We ran one-shot HSE06 on r2SCAN+rVV10 orbitals and geometries on a polar o-phase (Pca21) ZrO<sub>2</sub> (001) film with 6 layers of metal ions and vacuum on both sides (polar axis c, 1×2 cell, with 2 × (OH⁻ added on the positive face and H⁺ added on the negative face), doped with 1 Mg for Zr and 1 O vacancy per 53 Å² cell, dopants in the middle layers) (remark: not checked against measurements; the doped film is only metastable; includes a rearrangement of a face) and found that its solution energy (taking up rock-salt MgO and giving off monoclinic ZrO2) is 0.451 eV per Mg.
When N-site-doped AlN (P63mc, [Bi]/([Bi]+[N]) = 2.78%, N_Bi = 1.3×10²¹ cm⁻³) (periodic array of neutral dopants, at the undoped r2SCAN lattice, no spin-orbit coupling) is calculated with LAK on r2SCAN geometries (remark: not checked against measurements), the computed mean energy of the impurity band in the gap (above the valence band edge) is 2.07 eV, the computed bottom of the impurity band in the gap (above the valence band edge) is 1.83 eV, the computed top of the impurity band in the gap (above the valence band edge) is 2.46 eV, the filling of the impurity band in the gap is 100 %, the share on Bi of the impurity band in the gap is 45 % and the share on Bi's neighbors of the impurity band in the gap is 14 %.
When the O<sub>N</sub>–V<sub>Ga</sub> center in wurtzite gallium mononitride (net spin 1 μB at charge +1 and 2 μB at charge 0) is calculated with DD-r2SCAN (remark: the spin is unsure; may be a broken-symmetry spin state), the mass-weighted displacement ΔQ between the charge states (+1/0) is 1.89 amu^½ Å and the largest displacement of an atom between the charge states (+1/0) is 0.18 Å.
We ran r2SCAN+rVV10 on the etch reaction 1/2 Y2O3(s) + 3 CH3COOH(g) → Y(CH3COO)3(g) + 1.5 H2O(g) of bulk Y2O3 (space group Ia-3) and found that its overall reaction energy per atom removed is 0.38 eV.
When Ge(110), with one H on each top Ge atom, after replacing 0.7 H per nm² by Br (1.36 nm² cell) is calculated with HSE06//r2SCAN+rVV10 (remark: r2SCAN+rVV10 missed its lab check on level shifts), the shift of the vacuum level from the unmodified surface (against the potential deep in the slab) is 0.25 eV.
When the C<sub>Si</sub>–Ga<sub>Si</sub> center in 4H-carborundum (4H polytype, charge -1, on the Si site with 4 C at 1.89 to 1.90 Å and the Si site with 4 C at 1.88 to 1.89 Å) is calculated with DFT (r2SCAN) (remark: such values missed their lab check), the initial-state C 1s binding-energy shift from the perfect crystal (one atom 3.1 Å from the defect's centre, the higher in value of 2 sorts there) is 0.37 eV, the initial-state Si 2p binding-energy shift from the perfect crystal (mean over 2 atoms 3.5 Å from the defect's centre) is -0.54 eV, the initial-state Si 2p binding-energy shift from the perfect crystal (one atom 3.9 Å from the defect's centre) is -0.55 eV, the initial-state Si 2p binding-energy shift from the perfect crystal (mean over 2 atoms 4.0 Å from the defect's centre) is -0.29 eV, the initial-state Si 2p binding-energy shift from the perfect crystal (one atom 4.1 Å from the defect's centre) is -0.52 eV and the initial-state Si 2p binding-energy shift from the perfect crystal (one atom 4.5 Å from the defect's centre) is -0.31 eV.
We ran r2SCAN+rVV10 on rev-vdW-DF2 geometries on an ordered monolayer of the amine C18H39N (R-NH2 → RNH2*, R = octadecyl) on clean β-Mo<sub>2</sub>N (001) surface (3.69 molecules per nm², 2 per cell) (remark: not checked against measurements; r2SCAN+rVV10's magnetism here may be an artefact; the uncoated surface has a lower, rebuilt form) and found that its reaction energy per molecule (from the uncoated surface and the gas, negative if favourable) is -2.76 eV.
When V_O defect in the interface region of GeO<sub>2</sub> on Ge(111) (3.0 Å into the amorphous GeO2 from interface 1, at a site bonded to 2 Ge) is calculated with hybrid DFT (HSE06) (remark: one site in one model), the net spin moment (charge state 0) is 0.00 μB and the shortest distance across the vacancy, Ge-Ge (charge state 0) is 2.55 Å.
We ran PBEsol on HSE06 geometries on the Sc<sub>Zr</sub>–V<sub>O</sub> center in monoclinic zirconium(IV) oxide (space group P2<sub>1</sub>/c) (charge +2, spin 1/2, on the O site with 3 Zr at a mean 2.09 Å, about C1 symmetry, nucleus: Zr with 7 O at 2.05 to 2.36 Å, 2.36 Å from the atom with the most spin) (remark: the isotropic part is numerically unsure by about 3 MHz; the isotropic part lacks core polarization) and found that its isotropic ⁹¹Zr hyperfine coupling a is 6.54 MHz.
When N on O's site next to Sn on In's site in InGaZnO4 (space group P2/m) (with its cations ordered, on the In site with 6 O neighbours at a mean 2.19 Å and the O site with 1 Ga + 3 In neighbours at a mean 2.15 Å, net spin 1 μB at charge +3 and 2 μB at charge +2, in a metastable form at charge +2) is calculated with HISS (remark: it has rearranged away from the named sites; one charge is never the lowest (negative U); the pair isn't bound at some charges; from an extrapolated curve; such values missed their lab check), the relaxation energy (charge +2, from the geometry of charge +3) is 1.31 eV.
When the reaction 3/2 ScCp2Cl(g) + 11/2 SiH2I2(g) → ScSi(s) + 1/2 ScCl3(g) + 2 SiHI3(g) + 5/2 SiI2(g) + 15/2 C2H2(g) + 9/2 H2(g) is calculated with rev-vdW-DF2 (remark: this method missed its lab check, putting depositions too far uphill), the electronic reaction energy is 21.30 eV, the reaction free energy with each gas at 1 bar (200 °C) is 13.11 eV, the reaction free energy with each gas at 1 bar (300 °C) is 11.60 eV and the reaction free energy with each gas at 1 bar (400 °C) is 10.07 eV.
When interstitial O in V2N (space group P-31m) (another low site, O next to 6 V and 1 N, host N displaced off the lattice sites, 1.89 Å from the nearest ideal V site) is calculated with DFT (r2SCAN) (remark: rough, from a coarse k-mesh), the relaxation volume is 4.3 Å³.
When gaseous InMe2(NHMe) (name: dimethyl(methylamido)indium) is calculated with G0W0@ωB97X-D3(BJ)//ωB97X-D3(BJ) (remark: not checked against measurements), the binding energy of occupied level 8 (counted from the highest, with levels of like energy grouped) is 15.5 eV, the binding energy of occupied level 9 (counted from the highest, with levels of like energy grouped) is 20.7 eV, the binding energy of occupied level 10 (counted from the highest, with levels of like energy grouped) is 21.6 eV, the binding energy of occupied level 11 (counted from the highest, with levels of like energy grouped) is 23.7 eV, the binding energy of occupied level 12 (counted from the highest, with levels of like energy grouped) is 23.8 eV and the binding energy of occupied level 13 (counted from the highest, with levels of like energy grouped) is 26.2 eV.
When the Ge<sub>Al</sub>–Mg<sub>Al</sub> center in wurtzite aluminium nitride (space group P6<sub>3</sub>mc) (charge -1, spin 1/2, about C1 symmetry, nucleus: Ge with 4 N at 1.90 to 2.00 Å, part of the defect and with the most spin) is calculated with DD-PBE0 on HSE06 geometries (remark: this charge is never the stable one), the quadrupole coupling eQVzz/h of ⁷³Ge is 42.5 MHz and the net spin on the atom (in its Voronoi cell) is 0.277 electrons.
We ran LAK on r2SCAN geometries on In-substituted α-Ga<sub>2</sub>O<sub>3</sub> (R-3c, 1.56% In on the Ga site, 6.5×10²⁰ cm⁻³) (periodic array of neutral dopants, at the undoped r2SCAN lattice, no spin-orbit coupling) (remark: not checked against measurements) and found that its dopant scattering potential for electrons (rms matrix element times cell volume, between states 0.59 Å⁻¹ apart and 1.04 eV from the band edge) is 24 eV Å³.
When a Co<sub>Ti</sub> center in rutile titanium(IV) oxide (in the growth that favours it most, with chemical potentials relative to the elements of -1.77 eV for Co and -7.76 eV for Ti) is calculated with r2SCAN with HSE06 band edges (remark: not checked against measurements), the formation energy with Fermi level at valence band top (charge +1) is 0.89 eV, the formation energy with Fermi level at valence band top (charge 0) is 1.46 eV, the formation energy with Fermi level at valence band top (charge -2) is 4.30 eV and the formation energy with Fermi level in mid gap is 0.75 eV.
We ran DFT (r2SCAN) on an ordered alloy with Si on 1 of 8 As sites in GaAs (gallium monoarsenide) (space group F-43m) (neutral Ga8As7Si cell of symmetry F-43m, in shear on (111) along [11-2], other stresses relaxed) and found that its strain energy (at 21% shear strain) is 84.5 meV/atom, its strain energy (at 24.5% shear strain) is 111.8 meV/atom, its strain energy (at 28% shear strain) is 141.5 meV/atom, its strain energy (at 31.5% shear strain) is 172.9 meV/atom, its strain energy (at 35% shear strain) is 205.2 meV/atom and its strain energy (at 38.5% shear strain) is 237.9 meV/atom.
When a Zn atom (bonded to 5 O; 3.81 Å from the defect) at an O vacancy with one H 2.2 Å away (charge -1; as H on metal; the missing O was bonded to 4 Zn; the metals nearest to the vacant site are Zn at 1.6 Å, Zn at 1.6 Å, Zn at 1.9 Å, Zn at 2.3 Å and Zn at 3.4 Å) in a-InZnO (In:Zn = 1:5) is calculated with DFT (r2SCAN) (remark: such values missed their lab check; a learned potential made the glass; it may ionize in a larger cell; metals trap two of the electrons, and in HSE06 such forms are almost never as stable as charge +1; the sign means little, as η is near 1), the quadrupole coupling C_Q of ⁶⁷Zn is -7.7 MHz and the field-gradient asymmetry η is 0.91.
We ran optB88-vdW//rev-vdW-DF2 on the reaction cyclo[CCHCH2CHCHCHCHCH]* + O* → cyclo[CCCH2CHCHCHCHCH]* + OH* on Rh(100) (remark: not checked against measurements) and found that its reaction energy (each species adsorbed separately) is -0.15 eV.
We ran PBEsol on HSE06 geometries on a Pt<sub>C</sub> center in diamond (carbon) (charge +1, spin 1/2, about C3v symmetry, nucleus: C with 4 C at 1.49 to 1.56 Å, 4.35 Å from the atom with the most spin, mean of 3 alike) and found that its isotropic ¹³C hyperfine coupling a is 8.25 MHz, its axial ¹³C hyperfine coupling b (A∥ = a + 2b) is 1.78 MHz and its net spin on the atom (in its Voronoi cell) is 0.019 electrons.
When a Mn<sub>Si</sub> center in zinc-blende SiGe (an ordered alloy, charge -1, spin 2, about Cs symmetry, nucleus: Si with 4 Ge at 2.37 to 2.41 Å, 3.95 Å from the atom with the most spin, mean of 3 alike) is calculated with hybrid DFT (HSE06) (remark: may be spin-contaminated; the isotropic part lacks core polarization), the isotropic ²⁹Si hyperfine coupling a is -5.88 MHz and the axial ²⁹Si hyperfine coupling b (A∥ = a + 2b) is -0.49 MHz.
We ran optB88-vdW//rev-vdW-DF2 on CH<sub>3</sub>C adspecies on the Al termination of Ni<sub>2</sub>Al<sub>3</sub>(10-11) (remark: the same calculation in rev-vdW-DF2 missed its lab check) and found that its formation energy (against CH4(g) and H2(g)) is 0.88 eV.
When Ga in place of one Si atom 1.6 Å below the Ni/Si-terminated NiSi(010) surface (axes b < a < c) is calculated with rev-vdW-DF2, the height of Ga above the clean surface's top atoms is -1.62 Å, the displacement of Ga from the lattice site is 0.08 Å, the distance from Ga to the nearest Ni is 2.36 Å, the distance from Ga to the nearest Si is 2.64 Å, the Bader charge of Ga is 0.42 e and the largest displacement of a host atom is 0.16 Å.
We ran ωB97M-V/C-PCM//B3LYP-D4 on aqueous Ge-O scission with the HF/H<sub>3</sub>O⁺ pair as the etchant (GeH(SiH<sub>3</sub>)<sub>2</sub>-OH cluster for SiGe) (3 further explicit waters, etchant at 1 mol/L, its parts already together, associative path) (remark: this method missed its lab check; rough, as its top isn't a saddle) and found that its Gibbs energy barrier at 25 °C (largest rise from the reactants or any minimum reached first) is 16.7 kJ/mol and its log10 of the Eyring rate per bond in s⁻¹ (25 °C, 1 mol/L of preassociated etchant) is 9.9.
When the elementary step NH<sub>3</sub>(ads) + I(ads) → NH<sub>2</sub>(ads) + HI(ads) on θ-CuAl<sub>2</sub>(101) (Al/Cu termination) is calculated with r2SCAN+rVV10//rev-vdW-DF2 (remark: the same calculation in rev-vdW-DF2 missed its lab check; only an estimate, as no saddle converged), the activation barrier from the separately adsorbed reactants is 1.73 eV.
We ran r2SCAN + T-matrix and Boltzmann transport on an Al<sub>i</sub> center in wurtzite zinc monoxide (space group P6<sub>3</sub>mc) (charge +3, no free-carrier scattering, 1e20 defects/cm³, averaged over directions) (remark: this method missed its lab check on dopants that give free carriers; the defect's scattering is probably a little low; rough, as an atom is too loosely held to be harmonic; its structure depends on the supercell's size) and found that its lattice thermal conductivity at 200 K is 25.6 W/(m K), its lattice thermal conductivity at 400 K is 16.0 W/(m K) and its lattice thermal conductivity at 600 K is 11.6 W/(m K).
When the gas-phase dissociative ionization e⁻ + MoCpMe(CO) → MoCpMe + CO⁺ + 2 e⁻ is calculated with CCSD(T)//ωB97X-D3(BJ) (remark: not checked against measurements; some of this molecule's thresholds have a large triples correction; a ground state's spin is unsure), the thermochemical threshold energy at 0 K is 15.52 eV.
When F diffusing interstitially in VSi<sub>2</sub> (vanadium disilicide) (space group P6<sub>2</sub>22) is calculated with RPBE on rescaled r2SCAN geometries (remark: not checked against measurements; reaching this path from the most stable site may cost more), the migration barrier for diffusion in three dimensions (without zero-point energy) is 0.48 eV and the migration barrier for diffusion in three dimensions (with zero-point energy from r2SCAN) is 0.46 eV.
We ran PBE0-D3(BJ)//ωB97X-D3(BJ) on the gas-phase ligand exchange Pt(CH2CHCH2)2 + Si2H6 → PtH(CH2CHCH2) + CH2CHCH2SiH2SiH3 (remark: not checked against measurements; a lower saddle may exist) and found that its transition-state enthalpy at 298 K (relative to the separated reactants, singlet path, step 1 of 2) is 15.2 kJ/mol.
We ran optB88-vdW//rev-vdW-DF2 on the reaction Co(CO)3(NO)* → Co(CO)3* + NO* on Si-terminated CoSi2(111) precovered with 5.4 N per nm² (1.12 nm² cell) (remark: the same calculation in rev-vdW-DF2 missed its lab check on clean surfaces' barriers; the surface itself rearranges; the layer rearranges into a higher form than its reference, and a lower one may exist; the layer has a lower arrangement that the search missed; the barrier may be too high, as the path starts above the reactants' lowest state; the saddle has no imaginary mode on a rigid slab; may include a further rebuilding of the surface; the layer is metastable) and found that its activation barrier from the adsorbed reactant is 0.85 eV.
When an O atom (bonded to 1 In and 2 Ga; 3.85 Å from the defect) at interstitial H (charge +1; as a hydroxyl; nearest metals Zn at 2.4 Å, In at 2.7 Å, In at 2.7 Å, In at 2.8 Å and Zn at 2.9 Å) in amorphous multicomponent oxide with In, Ga and Zn cations in a mole ratio of 2:1:2 is calculated with LAK on r2SCAN geometries (remark: such values missed their lab check; a learned potential made the glass; the sign means little, as η is near 1), the quadrupole coupling C_Q of ¹⁷O is -3.98 MHz.
When Tc on Hf's site in m-HfO2 (charge -1, spin 1, about C1 symmetry, nucleus: O with 1 Tc at 2.00 Å and 2 Hf at 2.04 to 2.07 Å, 2.0 Å from the atom with the most spin) is calculated with PBEsol on HSE06 geometries, the isotropic ¹⁷O hyperfine coupling a is -0.80 MHz, the axial ¹⁷O hyperfine coupling b (A∥ = a + 2b) is -3.48 MHz, the quadrupole coupling eQVzz/h of ¹⁷O is -2.37 MHz and the net spin on the atom (in its Voronoi cell) is 0.077 electrons.